DFT results

transition-state theory on rev-vdW-DF2//r2SCAN+rVV10 (no better than guessing on published processes) gives the initial uptake of dicarbonyl(cyclopentadienyl)(ethyl)ruthenium after the inhibitor aniline (100 Pa; a full layer wherever it stays) on bare Ru(0001) versus methylated amorphous SiO2 (a model of SiOCH), with 2.8 Si-CH3 and 1.4 OH per nm² (precursor at 10 Pa) (remark: this method missed its lab check on sticking probabilities; first steps on ideal surfaces, not a film's selectivity; one patch of a glass that a learned potential made; the slab may have a lower form; this approach missed its lab check on selectivity; uptake on Ru(0001) may be too high; uptake on SiOCH is rough) a base-10 logarithm of the uptake rate on Ru(0001) relative to SiOCH at 150 °C of 14.3, a base-10 logarithm of the uptake rate on Ru(0001) relative to SiOCH at 250 °C of 11.8 and a base-10 logarithm of the uptake rate on Ru(0001) relative to SiOCH at 350 °C of 10.4.